Crystal & Symmetry & Case & Theory & Density of states N(E) averaged over approximately E$_F$ ± 0.2 eV [states/eV per atom] & Mean magnitude of the group velocity on the Fermi surface [10⁵ m/s] \\
\hline
cubic Li$_2$AgBi & Fm$\bar{3}$m, cubic & on the lattice of Li2AgSn & WC+SOC & 0.263 & 7.980 \\
orthorhombic TaMoN$_2$ & Imm2, orthorhombic & - & PBEsol & 0.354 & 4.908 \\